Simulation summary

Task: estimate the PBEsol result for SrTiF6 (R-3m) (-2.25% biaxial strain in the (0001) plane) (remark: without LO-TO splitting).
Answer: highest-frequency Γ mode without LO–TO splitting 634 cm^-1

Task: estimate the r2SCAN result for monoclinic Cs<sub>4</sub>H<sub>4</sub>TeS<sub>3</sub> (Cm, monoclinic).
Answer: Debye temperature Θ<sub>D</sub> from the average sound velocity 130.2 K

Q: What does r2SCAN give for tetragonal Cu<sub>3</sub>Pt (I4/mmm, tetragonal)?
A: The ab-plane ρ × λ is 10.22 10⁻¹⁶ Ω m² and the ρλ along the c-axis is 8.477 10⁻¹⁶ Ω m².

Task: estimate the MVS result for monoclinic HfTi<sub>2</sub>PtS<sub>8</sub> (C2/m, monoclinic).
Answer: electron effective mass 0.48 mₑ

Task: estimate the LDA result for tetragonal ZrCo<sub>2</sub>As<sub>2</sub> (I4/mmm, tetragonal).
Answer: density of states within about 0.2 eV of the Fermi energy 0.601 states/eV per atom, spin polarization near E<sub>F</sub> -21.87 % and largest on-site spin moment 0.557 μ_B

Q: What does vdW-DF2 give for orthorhombic Zr<sub>2</sub>WSi<sub>6</sub> (C222, orthorhombic) (remark: doubtful: it includes the strain energy of another functional's geometry)?
A: The formation energy per atom is 0.0 eV atom⁻¹.

Task: estimate the PET-OMat-S (machine-learned potential) result for hexagonal Ti<sub>3</sub>Co<sub>2</sub>Ir<sub>3</sub> (P-62m, hexagonal).
Answer: modulus of rigidity (Hill average) 36.08 GPa, Young's modulus E in the Hill approximation 102.3 GPa, C11 325.7 GPa, C12 207.3 GPa, C13 155.3 GPa and C33 238.4 GPa

Q: What does WC give for VIr5 (P4/mmm) (on the lattice of VPt5)?
A: The density of states within about 0.2 eV of the Fermi energy is 0.982 states/eV per atom.

Task: estimate the HSE06+D3(BJ) result for rhombohedral HfSnPtSe<sub>6</sub> (R3, rhombohedral) (biaxially strained by +1.2% in the (0001) plane).
Answer: computed smallest valence-to-conduction band gap at the same k-point 1.580 eV, E(ε) − E(0) 2.566 meV/atom and mean in-plane stress (negative in compression) 1.455 GPa

Task: estimate the PET-OMat-S (machine-learned potential) result for Ca2CuGa (Fm-3m).
Answer: bulk modulus B 37 GPa

Q: What does GW (G0W0 from HSE06) give for monoclinic Rb<sub>2</sub>AuLiSe<sub>2</sub> (C2/m, monoclinic)?
A: The computed band-gap energy is 3.7 eV.

Q: What does PET-OMat-S (machine-learned potential) give for orthorhombic RbCa<sub>2</sub>TaO<sub>5</sub> (Immm, orthorhombic)?
A: The lowest zone-center optical phonon frequency (negative if imaginary) is 88.60 cm^-1, the average lattice thermal conductivity at room temperature is 3.076 W/m·K and the orientation-averaged phonon thermal conductivity at room temperature for isotopically pure material is 3.084 W/m·K.

Q: What does r2SCAN give for monoclinic SnSiGe<sub>5</sub>C (Cm, monoclinic)?
A: The average distance between each Si atom and its closest neighbour is 2.372 Å and the average distance between each Ge atom and its closest neighbour is 2.201 Å.

Q: What does r2SCAN+SOC give for orthorhombic ordered Ga<sub>0.2</sub>Al<sub>0.8</sub>Sb<sub>0.2</sub>As<sub>0.8</sub> (Imm2, orthorhombic) (at 6 GPa)?
A: The cell volume per atom is 22 Å^3/atom.

Task: estimate the r2SCAN+SOC result for monoclinic AuCuGa<sub>2</sub>TeSe<sub>3</sub> (Cm, monoclinic).
Answer: AuCuGa<sub>2</sub>Te<sub>4</sub>–AuCuGa<sub>2</sub>Se<sub>4</sub> mixing energy (I-42m endmembers as reference) 10.99 meV/atom

Task: estimate the PBEsol result for TiN.
Answer: EPC constant λ 0.672 and 300 K electron mean free path 4.349 nm

Task: estimate the rev-vdW-DF2 result for tetragonal LaPtGa<sub>3</sub> (I4mm, tetragonal).
Answer: density of states within about 0.2 eV of the Fermi energy 0.440 states/eV per atom

Q: What does LDA give for trigonal HgBiP (P3m1, trigonal)?
A: The cell volume per atom is 24 Å^3/atom.

Task: estimate the MACE-MPA-0 (machine-learned potential) result for tetragonal ordered CaMnSn<sub>0.75</sub>Ge<sub>0.25</sub> (I4mm, tetragonal) (remark: not the ground state).
Answer: cell volume per atom 24 Å^3/atom

Q: What does r2SCAN give for Ni10SiGe (P-1)?
A: The magnetic moment is 0.3 μB per atom.

Task: estimate the DD-r2SCANH result for Si2N2O (Cmc21) (+1.6% biaxial strain in the (100) plane).
Answer: computed smallest valence-to-conduction band gap at the same k-point 7.950 eV

Task: estimate the r2SCAN result for rhombohedral ordered ZnS<sub>0.4</sub>Se<sub>0.4</sub>Te<sub>0.2</sub> (R3m, rhombohedral) (+3% biaxial strain in (10-10), no Poisson relaxation) (remark: without LO-TO splitting).
Answer: highest-frequency Γ mode without LO–TO splitting 305 cm^-1

Task: estimate the HSE06 result for monoclinic ordered In<sub>0.25</sub>Al<sub>0.75</sub>P<sub>0.5</sub>Sb<sub>0.5</sub> (Cm, monoclinic) (constrained to the GaAl<sub>3</sub>P<sub>2</sub>Sb<sub>2</sub> lattice).
Answer: computed band-gap energy 1.5 eV

Task: estimate the optB88-vdW result for monoclinic MnCoNi<sub>10</sub> (C2/m, monoclinic) (remark: doubtful: it includes the strain energy of another functional's geometry).
Answer: formation energy per atom 0.0 eV atom⁻¹

Q: What does PET-MAD-S 1.6+D3(BJ) (machine-learned potential) give for cubic SrLa<sub>2</sub>O<sub>4</sub> (Fd-3m, cubic)?
A: The average lattice thermal conductivity at room temperature is 7.216 W/m·K and the orientation-averaged phonon thermal conductivity at room temperature for isotopically pure material is 7.223 W/m·K.

Task: estimate the PBEsol+D3(BJ) result for CuNCO (Cmcm).
Answer: computed smallest valence-to-conduction band gap at the same k-point 1.911 eV

Task: estimate the r2SCAN+D3(BJ)-ATM result for orthorhombic Fr<sub>2</sub>CuAgTiSe<sub>4</sub> (C222, orthorhombic).
Answer: electron effective mass 0.97 mₑ

Task: estimate the BLYP result for tetragonal CaHgF<sub>4</sub> (P4/mmm, tetragonal).
Answer: C33 164.2 GPa, C44 21.28 GPa, ν<sub>VRH</sub> 0.362, longitudinal sound velocity v<sub>l</sub> (polycrystalline) 4.702 km/s, S-wave velocity of the polycrystalline material 2.184 km/s and Debye temperature Θ<sub>D</sub> from the average sound velocity 300.2 K

Task: estimate the r2SCAN+D3(BJ) result for trigonal TiPtTe<sub>4</sub> (P-3m1, trigonal).
Answer: formation energy per atom -0.6 eV atom⁻¹

Task: estimate the HSEsol result for monoclinic Cd<sub>3</sub>HgZn<sub>2</sub>TeSe<sub>5</sub> (Cm, monoclinic).
Answer: cell volume per atom 27 Å^3/atom

Q: What does MEAM (force field) give for alpha-Ti (P63/mmc) (+3% shear strain between [11-20] and [1-100])?
A: The E(ε) − E(0) is 2.220 meV/atom and the τ is 1.350 GPa.

Task: estimate the HSE06 result for hexagonal CdGa (P-6m2, hexagonal).
Answer: density of states within about 0.2 eV of the Fermi energy 0.349 states/eV per atom